Simulation summary

Formula & Symmetry & System & Method & Energy relative to the unstrained structure [meV per atom] & Uniaxial stress (tension positive) [GPa] \\
\hline
SrB6 & Pm-3m & -2.25% uniaxial strain along [110] & r2SCAN+D3(BJ) & 4.177 & -5.594 \\